First-principles data

| compound | system | functional | remark | result |
|---|---|---|---|---|
| α-cristobalite SiO2(101) slab with single (Q3) silanols at a coverage of 4.9 nm⁻² | O atom (in C2H6AlO3; bonded to 2 O) of the adsorbed product of the step O-AlMe2* + O3 → O-AlMe(CH2-OOOH)* (earlier: AlMe3 monomer binds at O-H and loses Me as CH4), coverage = 0.61/nm2 | r2SCAN on r2SCAN+rVV10 geometries | the product may have lower forms | Bader charge of O (ground state) -0.05 e |
| clean a-InGaZnO4 slab | surface O atom (bonded to 2 Zn, and to Si of the adsorbate; 0.6 Å below the adsorbate-free surface's top heavy atom) beside reacted Si(OEt)4 (split into C6H15O3Si (on O and Zn) and C2H5O (on Zn)), coverage = 0.86/nm2 | r2SCAN on r2SCAN+rVV10 geometries | one small patch, and a learned potential made the glass; other products may be lower | Bader charge of O (ground state) -1.47 e; Bader charge of O (with the core hole, counting its charge) -0.87 e |